Calculated properties

At the PBEsol+DMFT at 600 K, paramagnetic level, O3-LiCrO2 (double counting: following, kelvin: 600) shows a gap of the paramagnet by DMFT of 2.9 eV, a paramagnet's largest lasting local moment along one axis by DMFT of 2.9 μB and a largest instantaneous local moment along one axis by DMFT of 3.04 μB.